Calculated properties

| Formula | Space group | Case | Functional | Remark | Lowest optical phonon at the zone centre (negative if imaginary) [cm⁻¹] |
|---|---|---|---|---|---|
| PtS2 | P-3m1 | -0.8% biaxial strain in the (0001) plane | PET-MAD-S 1.6+D3(BJ) (machine-learned potential) | doubtful: it relaxed to a cell whose proportions differ from the given one's by over 8% | 304.9 |